Crystal & Case & Functional & Remark & log10 of the equilibrium site occupancy (fraction of sites) by the intact molecule at 400 °C, neglecting reactions \\
\hline
amorphous SiO2 with 4.1 OH per nm² & MoF6 adsorbed on a full inhibitor layer of (dimethylamino)trimethylsilane (bound by SiMe3(NMe2) + H* → SiC3H9* + C2H7N; 2.8 per nm²), 1.45 nm² cell, gas at 10 Pa & transition-state theory on HSE06-D3(BJ)//r2SCAN+rVV10 & not checked against measurements; one patch of a glass that a learned potential made; the slab has a lower form; with estimated vibrations & -9.5 \\